Calculated properties

Formula & Case & Method & Remark & Result \\
\hline
interstitial H near Si$_{3}$N$_{4}$ on polar Al$_{0.25}$Ga$_{0.75}$N faces & 5.0 Å into the amorphous Si3N4 from interface 1, the metal face, (0001), of Al0.25Ga0.75N against Si3N4, bonded to 1 N at charge +1, bonded to 1 Si at charge -1, Fermi level at the VBM of Al0.25Ga0.75N, against H2 molecules & HISS & one site in one model; not checked against measurements & E$_{f}$ (q = 0) 2.14 eV; E$_{f}$ (q = -1) 4.06 eV \\
Rh(CH3C(O)CHC(CH2)O)(acac) adsorbed on Rh(211) & acac: acetylacetonate & optB88-vdW//rev-vdW-DF2 & the same calculation in rev-vdW-DF2 missed its lab check & formation energy referenced to solid Rh and gas-phase CH$_{4}$, H$_{2}$O and H$_{2}$ 7.82 eV \\
near-interfacial V_O in an amorphous Al$_{2}$O$_{3}$/In$_{3}$GaZn$_{2}$O$_{8}$ bilayer, both layers amorphous & 4.2 Å into the amorphous In3GaZn2O8 from interface 2, at a site bonded to 3 In, Fermi level at the VBM of amorphous In3GaZn2O8, against O2 molecules & HSE & one site in one model; the defect moves or rebonds away from this site; not converged with the cell's size; a lower structure may be missing; not checked against measurements & E$_{f}$ (q = +2) -2.16 eV \\
O-precovered Mo(110) (10.7 O per nm²) with adsorbed MoO & 1.12 nm² cell & r2SCAN+rVV10//rev-vdW-DF2 & the same calculation in rev-vdW-DF2 missed its lab check on clean surfaces; the layer rearranges into a higher form than its reference, and a lower one may exist; an adsorbed state may be short-lived; the layer has a lower arrangement that the search missed & formation energy, ΔE$_{form}$, using solid Mo, H$_{2}$O gas and H$_{2}$ gas as references 0.77 eV; adsorption energy difference from the bare surface (positive if weaker) 1.06 eV \\
Co(0001) with adsorbed AlH & - & rev-vdW-DF2 & this method missed its lab check & E$_{form}$ (ref. Al(s), H$_{2}$(g)) -0.76 eV \\
O atom adsorbed on Ru(0001) at a C$_{2}$H$_{5}$ precoverage of 5.9 nm⁻² & 1.02 nm² cell & RPBE//rev-vdW-DF2 & the same calculation in rev-vdW-DF2 missed its lab check on clean surfaces & reaction energy of formation from gaseous H$_{2}$O and gaseous H$_{2}$ -0.05 eV; adsorption energy difference from the bare surface (positive if weaker) 0.13 eV \\
CH3CH2CH adsorbed on Al-terminated θ-CuAl2(001) & - & optB88-vdW//rev-vdW-DF2 & the same calculation in rev-vdW-DF2 missed its lab check & reaction energy of formation from gaseous CH$_{4}$ and gaseous H$_{2}$ 1.46 eV \\
fluorine substituting for oxygen in amorphous indium zinc oxide with In:Zn = 2:1 & at an O site originally bonded to In at 2.11 Å, In at 2.14 Å, In at 2.16 Å, Zn at 2.39 Å, Fermi level at the conduction band minimum, against ½F2 and ½O2 & HISS & a learned potential made the glass; not checked against measurements; one site in one model; includes a lasting rearrangement of the glass & E$_{f}$ (q = -1) -0.19 eV \\